Relaxed structures from a DFT study of F on C's site next to Sc on Si's site in SiC (P63mc)

They can include metastable forms and reference structures, such as a clean host or a free molecule. Learned potentials proposed many of the starting structures, and made any amorphous part.

A periodic cell (C199FScSi199, charge +1, net moment 1 μB), relaxed in DD-r2SCAN (15.1% exact exchange):
400
Lattice="15.3472 0 0 -7.6736 13.2911 0 0 0 20.0951" pbc="T T T"
Si 6.139 0 -0.001
Si 4.605 2.659 -0.002
Si 3.071 5.318 -0.001
Si 6.139 5.317 0
Si 1.535 7.976 -0.002
Si 4.604 7.975 0
Si 7.673 7.975 -0.001
Si 10.741 7.975 -0.001
Si -3.07 10.633 0
Si -0.001 10.634 -0.001
Si 9.207 10.632 -0.001
C 6.136 -0.001 1.883
C 1.532 2.657 1.882
C 4.602 2.659 1.882
C 7.669 2.658 1.881
C 10.736 2.658 1.876
C 13.806 2.655 1.879
C -0.004 5.316 1.882
C 3.069 5.317 1.883
C 6.136 5.316 1.885
C 9.204 5.316 1.882
C 12.274 5.316 1.881
C -1.538 7.975 1.88
C 1.533 7.974 1.882
C 4.602 7.974 1.885
C 7.671 7.974 1.884
C 10.739 7.974 1.882
C -3.072 10.632 1.884
C -0.003 10.632 1.883
C 3.066 10.63 1.881
C 6.136 10.631 1.882
C 9.206 10.631 1.882
C -4.606 13.289 1.88
C 1.53 13.289 1.878
C 4.599 13.286 1.876
C 7.671 13.289 1.881
Si -0.006 1.769 2.501
Si 3.07 1.768 2.501
Si 6.136 1.771 2.508
Si 9.201 1.769 2.503
Si 12.266 1.766 2.494
Si -1.541 4.428 2.501
Si 1.534 4.431 2.5
Si 4.602 4.43 2.51
Si 7.671 4.429 2.51
Si 10.738 4.429 2.505
Si -3.073 7.09 2.505
Si -0.004 7.092 2.501
Si 3.068 7.088 2.51
Si 6.137 7.088 2.511
Si 9.205 7.088 2.51
Si -4.607 9.746 2.509
Si -1.538 9.746 2.51
Si 1.531 9.746 2.508
Si 4.601 9.746 2.51
Si 7.671 9.746 2.51
Si -6.14 12.402 2.505
Si -3.072 12.404 2.51
Si -0.004 12.403 2.509
Si 3.062 12.401 2.503
Si 6.134 12.402 2.505
C -0.01 1.769 4.396
C 3.07 1.766 4.392
C 6.132 1.769 4.4
C 9.194 1.766 4.391
C 12.255 1.759 4.38
C -1.543 4.424 4.396
C 1.533 4.43 4.394
C 4.6 4.429 4.404
C 7.669 4.428 4.402
C 10.737 4.428 4.396
C -3.073 7.091 4.395
C -0.005 7.094 4.392
C 3.066 7.087 4.404
C 6.136 7.087 4.403
C 9.205 7.087 4.401
C -4.608 9.746 4.4
C -1.54 9.745 4.403
C 1.528 9.743 4.4
C 4.6 9.745 4.402
C 7.67 9.746 4.401
C -6.14 12.402 4.395
C -3.074 12.403 4.403
C -0.008 12.401 4.4
C 3.056 12.397 4.391
C 6.133 12.402 4.396
Si 13.781 2.641 4.986
Si 1.538 2.652 4.984
Si 4.602 2.656 5.016
Si 7.666 2.655 5.017
Si 10.724 2.651 5.005
Si -0.005 5.323 4.984
Si 3.068 5.316 5.018
Si 6.137 5.316 5.021
Si 9.204 5.315 5.021
Si 12.269 5.321 5.007
Si -1.541 7.974 5.017
Si 1.531 7.975 5.016
Si 4.602 7.974 5.021
Si 7.671 7.974 5.021
Si 10.738 7.975 5.018
Si -3.075 10.631 5.02
Si -0.005 10.631 5.02
Si 3.062 10.629 5.017
Si 6.135 10.631 5.021
Si 9.205 10.63 5.018
Si -4.608 13.287 5.017
Si -1.54 13.289 5.02
Si 1.526 13.287 5.016
Si 4.588 13.279 5.005
Si 7.673 13.282 5.007
C 3.062 0.001 6.91
C 10.711 2.646 6.88
C 13.744 2.619 6.887
C 1.541 2.651 6.881
C 4.596 2.656 6.906
C 7.66 2.654 6.902
C -3.075 5.328 6.889
C -0.003 5.327 6.881
C 3.064 5.314 6.916
C 6.135 5.315 6.908
C 9.205 5.315 6.907
C -1.538 7.969 6.91
C 1.528 7.97 6.906
C 4.601 7.973 6.908
C 7.671 7.974 6.907
C 10.74 7.976 6.904
C -3.074 10.631 6.908
C -0.006 10.629 6.907
C 3.059 10.624 6.902
C 6.135 10.632 6.907
C 9.208 10.63 6.904
C -7.667 13.282 6.889
C -1.542 13.288 6.907
C 1.523 13.285 6.901
C 4.577 13.27 6.88
Si -0.042 3.521 7.283
Si 13.791 0.813 7.511
Si 1.525 0.887 7.518
Si 4.602 0.883 7.532
Si 7.667 0.883 7.533
Si 10.731 0.88 7.526
Si 3.071 3.542 7.523
Si 6.136 3.544 7.531
Si 9.191 3.54 7.534
Si 12.203 3.564 7.511
Si -1.54 6.195 7.518
Si 1.533 6.206 7.523
Si 4.607 6.205 7.535
Si 7.672 6.203 7.535
Si 10.736 6.209 7.535
Si -3.075 8.859 7.532
Si -0.005 8.861 7.532
Si 3.067 8.859 7.531
Si 6.138 8.86 7.535
Si 9.206 8.86 7.534
Si -4.609 11.516 7.532
Si -1.539 11.517 7.534
Si 1.529 11.516 7.533
Si 4.591 11.507 7.534
Si 7.675 11.51 7.535
C 13.806 0.701 9.348
C 12.114 3.632 9.348
C 1.507 0.925 9.429
C 4.603 0.887 9.428
C 7.668 0.885 9.425
C 10.737 0.883 9.416
C 6.142 3.55 9.424
C 9.175 3.542 9.423
C 3.104 3.555 9.429
C -1.515 6.16 9.429
C 1.56 6.228 9.429
C 4.612 6.208 9.428
C 7.674 6.207 9.425
C 10.732 6.233 9.426
C -3.069 8.857 9.426
C 0 8.861 9.428
C 3.075 8.862 9.424
C 6.142 8.86 9.425
C 9.21 8.862 9.425
C -4.608 11.522 9.426
C -1.537 11.518 9.426
C 1.53 11.516 9.425
C 4.585 11.492 9.423
C 7.694 11.496 9.426
Sc -1.414 2.729 9.798
F 0.416 3.784 9.894
Si 9.208 0 10.044
Si 7.67 2.656 10.05
Si 10.719 2.663 10.035
Si 9.205 5.316 10.045
Si 7.676 7.977 10.048
Si 3.065 10.632 10.05
Si 6.136 10.632 10.045
Si 4.596 13.269 10.035
Si 4.651 2.653 10.057
Si 3.1 5.335 10.067
Si 6.149 5.321 10.051
Si 12.234 5.315 10.052
Si -1.537 7.995 10.06
Si 1.553 8.019 10.057
Si 4.612 7.982 10.051
Si 10.734 7.983 10.053
Si -3.066 10.636 10.052
Si -0.001 10.64 10.051
Si 9.211 10.622 10.053
Si -4.588 13.28 10.06
Si -1.529 13.287 10.051
Si 7.65 13.255 10.052
Si 1.799 2.563 10.188
Si 0.049 5.594 10.188
C 0.006 0 11.933
C 3.075 0.001 11.939
C 6.142 0.001 11.934
C 9.212 0.003 11.929
C 12.284 0.005 11.923
C 4.617 2.658 11.94
C 7.679 2.659 11.933
C 10.75 2.663 11.923
C -3.067 5.322 11.933
C 3.081 5.324 11.941
C 6.145 5.319 11.933
C 9.212 5.319 11.93
C -4.602 7.98 11.935
C -1.532 7.98 11.939
C 1.54 7.987 11.94
C 4.609 7.98 11.933
C 7.677 7.977 11.931
C -6.134 10.633 11.935
C -3.068 10.634 11.933
C 0.002 10.636 11.934
C 3.072 10.638 11.933
C 6.142 10.636 11.93
C -1.503 2.677 11.994
C 1.573 2.653 11.985
C 0.014 5.353 11.985
Si 12.305 1.789 12.543
Si -0.011 1.77 12.578
Si 3.109 1.756 12.61
Si 6.156 1.771 12.57
Si 9.22 1.776 12.559
Si -1.542 4.423 12.578
Si 1.562 4.447 12.597
Si 4.621 4.433 12.572
Si 7.682 4.431 12.562
Si 10.745 4.429 12.56
Si -3.073 7.091 12.568
Si 0.005 7.132 12.61
Si 3.079 7.103 12.572
Si 6.145 7.093 12.563
Si 9.211 7.09 12.562
Si -4.603 9.748 12.568
Si 7.675 9.749 12.562
Si -1.534 9.757 12.568
Si 1.542 9.763 12.57
Si 4.608 9.754 12.562
Si -6.139 12.402 12.568
Si -3.061 12.402 12.568
Si 0.007 12.41 12.563
Si 3.078 12.415 12.559
Si 6.138 12.409 12.56
C 9.213 1.775 14.448
C 12.279 1.774 14.448
C 3.073 12.409 14.448
C 0.017 1.769 14.466
C 3.084 1.77 14.477
C 6.145 1.773 14.456
C -1.529 4.447 14.466
C 1.54 4.434 14.467
C 4.609 4.432 14.457
C 7.678 4.432 14.451
C 10.748 4.433 14.45
C -3.067 7.094 14.455
C 0.005 7.103 14.477
C 3.073 7.093 14.457
C 6.142 7.091 14.451
C 9.211 7.091 14.451
C -4.601 9.749 14.454
C 7.676 9.749 14.451
C -1.532 9.751 14.454
C 1.538 9.753 14.456
C 4.607 9.75 14.451
C -6.133 12.406 14.455
C -3.065 12.406 14.454
C 0.004 12.408 14.451
C 6.143 12.409 14.45
Si 0.005 0 15.079
Si 6.144 0.001 15.076
Si 9.214 0.004 15.071
Si 12.281 0.007 15.07
Si -1.532 2.661 15.067
Si 1.54 2.656 15.088
Si 4.617 2.661 15.087
Si 7.682 2.66 15.073
Si 10.75 2.658 15.07
Si -3.068 5.322 15.079
Si 0 5.324 15.088
Si 3.078 5.322 15.084
Si 6.146 5.32 15.076
Si 9.213 5.318 15.072
Si -4.604 7.977 15.075
Si -1.538 7.983 15.085
Si 1.543 7.986 15.087
Si 4.61 7.98 15.076
Si 7.677 7.977 15.073
Si -6.137 10.633 15.075
Si -3.068 10.634 15.077
Si 0.003 10.638 15.076
Si 3.075 10.64 15.073
Si 6.142 10.637 15.072
Si -4.599 13.285 15.085
C 0.002 -0.001 16.96
C 3.072 -0.001 16.963
C 6.141 0.001 16.957
C 9.21 0.002 16.954
C 12.28 0.001 16.954
C -1.532 2.66 16.954
C 1.539 2.661 16.965
C 4.609 2.661 16.963
C 7.676 2.66 16.956
C 10.745 2.66 16.954
C -3.07 5.32 16.96
C 0.004 5.32 16.965
C 3.073 5.319 16.962
C 6.142 5.319 16.957
C 9.21 5.318 16.955
C -4.604 7.976 16.957
C -1.535 7.978 16.963
C 1.539 7.979 16.963
C 4.607 7.977 16.957
C 7.675 7.976 16.956
C -6.138 10.634 16.957
C -3.068 10.634 16.958
C 0.001 10.635 16.957
C 3.072 10.635 16.956
C 6.141 10.634 16.955
Si 1.535 0.886 17.588
Si 4.607 0.887 17.588
Si 7.676 0.888 17.584
Si 10.745 0.888 17.581
Si 13.813 0.888 17.582
Si 0 3.545 17.587
Si 3.073 3.546 17.59
Si 6.144 3.547 17.587
Si 9.211 3.546 17.583
Si 12.279 3.545 17.582
Si -1.535 6.204 17.588
Si 1.538 6.206 17.59
Si 4.608 6.206 17.587
Si 7.676 6.204 17.585
Si 10.743 6.204 17.586
Si -3.071 8.863 17.588
Si 0.001 8.864 17.588
Si 3.074 8.865 17.587
Si 6.141 8.863 17.585
Si 9.209 8.862 17.585
Si -4.604 11.518 17.588
Si -1.534 11.52 17.587
Si 1.537 11.521 17.584
Si 4.606 11.521 17.583
Si 7.674 11.519 17.586
C 1.534 0.886 19.476
C 4.604 0.887 19.476
C 7.672 0.887 19.473
C 10.742 0.886 19.471
C 13.812 0.886 19.472
C -0.001 3.544 19.475
C 3.07 3.545 19.477
C 6.139 3.546 19.475
C 9.206 3.546 19.472
C 12.276 3.545 19.472
C -1.536 6.203 19.476
C 1.535 6.203 19.477
C 4.605 6.204 19.476
C 7.673 6.203 19.474
C 10.741 6.203 19.474
C -3.071 8.862 19.476
C 0 8.861 19.476
C 3.07 8.861 19.475
C 6.139 8.861 19.474
C 9.207 8.861 19.474
C -4.605 11.518 19.476
C -1.536 11.519 19.475
C 1.534 11.519 19.473
C 4.604 11.518 19.472
C 7.673 11.518 19.474
Si 3.069 -0.001 20.093
Si 9.207 0 20.09
Si 15.345 -0.001 20.091
Si 1.534 2.658 20.092
Si 7.673 2.659 20.092
Si 10.74 2.658 20.088
Si 13.81 2.657 20.089
Si -0.001 5.317 20.092
Si 9.206 5.317 20.093
Si 12.275 5.316 20.091
Si -1.536 7.976 20.093
Si 3.069 10.633 20.092
Si 6.138 10.632 20.093
Si 4.602 13.289 20.088

A periodic cell (C199FScSi199), relaxed in DD-r2SCAN (15.1% exact exchange):
400
Lattice="15.3472 0 0 -7.6736 13.2911 0 0 0 20.0951" pbc="T T T"
Si 6.136 5.318 -0.001
Si -1.537 7.976 -0.002
Si 1.533 7.976 -0.002
Si -0.002 10.634 -0.002
C 12.247 0.01 1.84
C 1.546 2.674 1.845
C 13.788 2.68 1.84
C 6.131 10.615 1.845
C 3.077 0.007 1.858
C 6.133 0.003 1.882
C 9.194 0.005 1.871
C 15.337 0.006 1.874
C 4.6 2.661 1.88
C 7.666 2.662 1.881
C 10.732 2.665 1.872
C 0 5.322 1.874
C 3.067 5.32 1.884
C 6.134 5.319 1.884
C 9.201 5.321 1.881
C 12.266 5.327 1.871
C -1.538 7.977 1.882
C 1.533 7.976 1.882
C 4.6 7.975 1.884
C 7.669 7.977 1.88
C 10.738 7.978 1.882
C -3.073 10.635 1.883
C -0.004 10.634 1.882
C 3.065 10.63 1.874
C 9.206 10.623 1.858
Si -0.01 1.836 2.417
Si -6.11 12.388 2.441
Si 6.079 12.382 2.418
Si 3.065 1.776 2.498
Si 6.134 1.775 2.511
Si 9.2 1.775 2.508
Si 12.265 1.779 2.489
Si 1.533 4.435 2.508
Si 4.601 4.433 2.513
Si 7.669 4.433 2.512
Si 10.736 4.436 2.508
Si -1.545 4.451 2.49
Si -3.075 7.094 2.509
Si -0.002 7.092 2.51
Si 3.067 7.09 2.514
Si 6.135 7.09 2.513
Si 9.204 7.092 2.511
Si -4.606 9.747 2.509
Si -1.537 9.748 2.512
Si 1.531 9.747 2.51
Si 4.599 9.746 2.508
Si 7.668 9.749 2.498
Si -3.071 12.407 2.509
Si -0.008 12.407 2.509
Si 3.047 12.404 2.49
C -0.017 1.835 4.273
C -6.134 12.402 4.324
C 6.076 12.389 4.273
C 3.059 1.77 4.394
C 6.131 1.773 4.402
C 9.2 1.775 4.397
C 12.267 1.778 4.377
C 1.53 4.42 4.408
C 4.6 4.43 4.403
C 7.668 4.433 4.402
C 10.737 4.437 4.397
C -1.545 4.458 4.367
C -3.076 7.1 4.398
C 0 7.091 4.399
C 3.069 7.089 4.406
C 6.137 7.093 4.403
C 9.203 7.095 4.402
C -1.539 9.749 4.401
C 1.532 9.746 4.399
C -4.614 9.758 4.403
C 4.611 9.756 4.408
C 7.67 9.757 4.394
C -3.084 12.408 4.403
C -0.013 12.405 4.398
C 3.04 12.4 4.367
Si 15.307 0.023 4.489
Si 3.054 0.005 5.016
Si 6.13 0.001 5.024
Si 9.194 0.001 5.02
Si 12.236 -0.001 4.991
Si 1.517 2.636 5.014
Si -1.555 2.695 4.991
Si 4.597 2.657 5.023
Si 7.668 2.66 5.023
Si 10.736 2.663 5.02
Si -3.077 5.328 5.02
Si -0.006 5.319 5.021
Si 3.064 5.312 5.026
Si 6.135 5.319 5.024
Si 9.204 5.321 5.023
Si -4.609 7.982 5.024
Si -1.536 7.976 5.022
Si 1.533 7.975 5.025
Si 4.605 7.981 5.026
Si 7.671 7.982 5.023
Si -3.072 10.634 5.025
Si -0.002 10.634 5.022
Si 3.064 10.637 5.021
Si 9.196 10.644 5.016
Si 6.15 10.659 5.014
F 15.177 0.099 6.101
C -1.54 2.793 6.838
C 4.485 13.228 6.838
C 9.183 0.002 6.905
C 1.484 2.569 6.92
C 4.592 2.648 6.909
C 7.665 2.66 6.907
C 10.736 2.662 6.902
C 0.013 5.328 6.906
C 3.061 5.3 6.91
C 6.135 5.318 6.907
C 9.202 5.323 6.907
C 12.263 5.338 6.905
C -4.604 7.982 6.908
C -1.53 7.973 6.906
C 1.539 7.972 6.908
C 4.614 7.99 6.91
C 7.676 7.99 6.909
C -6.114 10.641 6.912
C -3.055 10.624 6.91
C 0.004 10.63 6.906
C 3.066 10.615 6.906
C 6.191 10.721 6.92
C -4.599 13.266 6.912
C -1.541 13.287 6.908
Sc 13.964 0.798 7.521
Si 4.607 0.878 7.543
Si 7.666 0.886 7.536
Si 10.737 0.878 7.521
Si 3.047 3.512 7.542
Si 6.132 3.544 7.537
Si 9.206 3.546 7.533
Si -0.02 3.554 7.532
Si 12.282 3.554 7.521
Si -1.535 6.2 7.533
Si 1.535 6.205 7.537
Si 4.605 6.202 7.539
Si 7.67 6.209 7.537
Si 10.739 6.209 7.536
Si -3.062 8.855 7.538
Si 0.004 8.858 7.536
Si 3.067 8.859 7.537
Si 6.156 8.896 7.542
Si 9.217 8.862 7.543
Si -1.525 11.515 7.538
Si 1.537 11.52 7.533
Si 4.585 11.531 7.532
Si -4.575 11.502 7.551
Si 1.595 0.792 7.699
Si 7.785 11.514 7.699
C 4.612 0.879 9.434
C 7.678 0.885 9.427
C 10.754 0.88 9.423
C 0.004 3.537 9.434
C 3.068 3.539 9.431
C 6.138 3.543 9.426
C 9.21 3.543 9.424
C 12.289 3.538 9.423
C -1.531 6.199 9.425
C 1.537 6.201 9.428
C 4.605 6.202 9.427
C 7.675 6.204 9.426
C 10.747 6.199 9.427
C -3.063 8.856 9.429
C 0.004 8.858 9.426
C 3.072 8.86 9.428
C 6.143 8.865 9.431
C 9.219 8.857 9.434
C -4.594 11.513 9.445
C -1.527 11.515 9.429
C 1.54 11.518 9.425
C 4.612 11.519 9.434
C 1.575 0.885 9.544
C 7.695 11.484 9.544
C 13.84 0.87 9.621
Si 9.219 0 10.045
Si 7.677 2.657 10.045
Si 10.752 2.653 10.039
Si -3.064 5.307 10.045
Si 3.07 5.315 10.047
Si 6.14 5.316 10.047
Si 9.211 5.314 10.045
Si -1.528 7.969 10.048
Si 1.538 7.973 10.048
Si 4.605 7.975 10.047
Si 0.008 10.63 10.048
Si 12.292 0.001 10.081
Si -1.528 2.646 10.081
Si 1.54 2.668 10.082
Si 4.606 2.654 10.051
Si 0.002 5.311 10.05
Si -4.595 7.967 10.051
Si 7.678 7.975 10.051
Si -6.112 10.612 10.101
Si -3.057 10.625 10.057
Si 3.075 10.634 10.05
Si 6.133 10.623 10.082
Si -7.661 13.284 10.142
Si -4.572 13.278 10.101
Si -1.523 13.287 10.051
C 4.606 2.655 11.935
C 7.676 2.657 11.93
C 10.747 2.656 11.929
C -3.066 5.315 11.932
C 0.003 5.317 11.937
C 3.071 5.314 11.932
C 6.141 5.315 11.931
C 9.21 5.315 11.93
C -4.598 7.971 11.936
C -1.53 7.972 11.933
C 1.538 7.973 11.932
C 4.607 7.974 11.932
C 7.677 7.975 11.935
C -3.06 10.627 11.941
C 0.005 10.63 11.933
C 3.07 10.63 11.937
C -1.529 13.287 11.936
C 1.538 13.288 11.932
C -1.531 2.673 11.967
C 1.536 2.663 11.959
C -6.12 10.623 11.971
C 6.135 10.629 11.959
C -7.652 13.279 12.007
C -4.586 13.28 11.971
C 4.594 13.281 11.967
Si 0.001 1.774 12.588
Si 3.074 1.771 12.574
Si 6.143 1.77 12.56
Si 9.212 1.77 12.556
Si 12.28 1.771 12.569
Si -1.532 4.435 12.574
Si 1.536 4.434 12.571
Si 4.606 4.429 12.56
Si 7.676 4.429 12.558
Si 10.747 4.428 12.556
Si -3.065 7.084 12.56
Si 0.004 7.087 12.561
Si 3.072 7.087 12.559
Si 6.141 7.087 12.56
Si 9.213 7.086 12.56
Si -4.59 9.738 12.579
Si -1.526 9.742 12.563
Si 1.538 9.744 12.561
Si 4.601 9.744 12.571
Si 7.677 9.744 12.574
Si -6.123 12.396 12.601
Si -3.054 12.397 12.579
Si 0.006 12.403 12.56
Si 3.067 12.401 12.574
Si 6.137 12.403 12.588
C 9.209 1.771 14.448
C 4.605 4.43 14.45
C 7.674 4.43 14.448
C 10.744 4.431 14.448
C 3.07 7.088 14.449
C 6.14 7.088 14.45
C 0.002 1.775 14.471
C 3.072 1.771 14.461
C 6.141 1.77 14.45
C 12.277 1.773 14.458
C -1.533 4.437 14.461
C 1.536 4.434 14.458
C -3.067 7.088 14.45
C 0.002 7.089 14.451
C 9.211 7.088 14.45
C -4.596 9.742 14.463
C -1.53 9.744 14.453
C 1.535 9.745 14.451
C 4.602 9.744 14.458
C 7.676 9.745 14.461
C -6.129 12.399 14.48
C -3.061 12.4 14.463
C 0.002 12.403 14.45
C 3.065 12.401 14.461
C 6.138 12.402 14.471
Si 0.002 -0.001 15.079
Si 9.207 -0.001 15.071
Si 12.274 -0.001 15.075
Si -1.536 2.662 15.075
Si 1.537 2.661 15.077
Si 4.608 2.658 15.071
Si 7.675 2.658 15.068
Si 10.742 2.659 15.068
Si -3.069 5.318 15.071
Si 0.001 5.32 15.075
Si 3.071 5.318 15.071
Si 6.14 5.316 15.069
Si 9.209 5.316 15.068
Si -4.6 7.971 15.074
Si -1.532 7.973 15.071
Si 1.536 7.974 15.07
Si 4.604 7.972 15.071
Si 7.675 7.972 15.071
Si -6.133 10.627 15.081
Si -3.062 10.629 15.078
Si 0.002 10.632 15.071
Si 3.067 10.63 15.075
Si 6.138 10.63 15.077
Si -4.596 13.289 15.081
Si -1.53 13.29 15.074
C 10.738 2.661 16.949
C 0 0 16.959
C 3.073 0.001 16.961
C 6.14 0.001 16.956
C 9.204 0.001 16.954
C 12.273 0.001 16.956
C -1.538 2.662 16.956
C 1.537 2.661 16.958
C 4.607 2.66 16.953
C 7.672 2.659 16.952
C -3.073 5.32 16.954
C 0 5.32 16.956
C 3.07 5.319 16.953
C 6.138 5.317 16.954
C 9.206 5.317 16.952
C -4.604 7.973 16.956
C -1.535 7.975 16.956
C 1.534 7.975 16.954
C 4.602 7.972 16.953
C 7.673 7.972 16.953
C -6.138 10.629 16.961
C -3.067 10.632 16.96
C -0.001 10.633 16.956
C 3.066 10.631 16.956
C 6.137 10.63 16.958
Si 1.535 0.888 17.578
Si 4.608 0.889 17.581
Si 7.672 0.889 17.582
Si 10.736 0.89 17.574
Si 13.809 0.888 17.575
Si -0.001 3.548 17.577
Si 3.073 3.548 17.577
Si 6.139 3.546 17.581
Si 9.205 3.546 17.579
Si 12.271 3.548 17.574
Si -1.537 6.204 17.582
Si 1.535 6.204 17.582
Si 4.604 6.203 17.583
Si 7.672 6.201 17.581
Si 10.74 6.203 17.582
Si -3.07 8.86 17.584
Si 0 8.861 17.583
Si 3.068 8.859 17.582
Si 6.137 8.855 17.577
Si 9.207 8.856 17.581
Si -4.602 11.518 17.582
Si -1.534 11.52 17.584
Si 1.533 11.52 17.582
Si 4.6 11.518 17.577
Si 7.673 11.518 17.578
C 1.534 0.889 19.466
C 4.606 0.891 19.467
C 7.667 0.89 19.47
C 10.73 0.894 19.459
C 13.806 0.89 19.462
C -0.003 3.549 19.462
C 6.137 3.548 19.472
C 9.201 3.549 19.469
C 3.075 3.551 19.463
C 12.265 3.552 19.459
C -1.538 6.205 19.471
C 1.535 6.205 19.471
C 4.602 6.204 19.474
C 7.67 6.203 19.472
C 10.736 6.206 19.47
C -3.072 8.861 19.474
C -0.002 8.862 19.473
C 3.067 8.86 19.471
C 6.136 8.853 19.463
C 9.205 8.856 19.467
C -4.605 11.519 19.469
C -1.537 11.521 19.474
C 1.531 11.521 19.471
C 4.598 11.519 19.462
C 7.67 11.518 19.466
Si 3.074 0.005 20.074
Si 6.136 0.003 20.092
Si 9.2 0.004 20.086
Si 12.26 0.007 20.064
Si 15.342 0.003 20.071
Si 1.54 2.669 20.067
Si 4.604 2.662 20.09
Si 7.669 2.661 20.093
Si 10.733 2.664 20.084
Si 13.798 2.67 20.064
Si -0.001 5.32 20.087
Si 3.068 5.32 20.093
Si 9.203 5.319 20.093
Si 12.27 5.322 20.086
Si 4.601 7.974 20.093
Si 7.67 7.973 20.09
Si 10.74 7.976 20.092
Si -3.071 10.634 20.093
Si 3.066 10.632 20.087
Si 6.132 10.623 20.067
Si 9.207 10.626 20.074
